Computed values

With PET-OMat-S (machine-learned potential), we obtain for the C3 Ti1 Zr2(001) surface (space group Immm) (t_film = 19.5 Å) a surface energy of 2.8 J/m².
Calculations on Ge1 Si1 W1 (space group I4mm) with DFT (PBE) yield a volume of 15 Å³ per atom.
Calculations on the (001) surface of Ta2VC3 (space group Immm) (18.5 Å film) with DFT (PBEsol) yield a density of states within about 0.2 eV of the Fermi level of 0.517 states/eV per atom.
Calculations on the Al1 Cu2 Ga1 O4(001) surface (space group Pnnm) (t_film = 5.8 Å) with DFT (PBEsol) yield a mean distance to the nearest neighbour of 1.829 Å, a distance between the film's outermost nuclei of 4.529 Å and a shortest distance between two atoms of 1.765 Å.
With DFT-LDA, we obtain for the Al2 Ga2 In1 Sb5(11-20) surface (space group R3m) (t_film = 8.9 Å) (remark: doubtful: it includes the strain energy of another functional's geometry) a surface energy of 0.6 J/m².
Calculations on the ordered Sn0.5Si2.5C(010) surface (space group Cm) (t_film = 5.4 Å) with PET-OMAD-S (machine-learned potential) yield a surface energy of 1.3 J/m².
Calculations on the fcc Co(001) surface (t_film = 19.1 Å) with RPBE (remark: doubtful: it includes the strain energy of another functional's geometry) yield a surface energy of 3.0 J/m². In experiments on Co (Fm-3m), the mean surface energy is 2.282 J/m² (high temperature, near melting point).
With DFT (PBEsol), we obtain for InGaAlN3 (space group P21) a mean electron mass of 0.18 electron masses.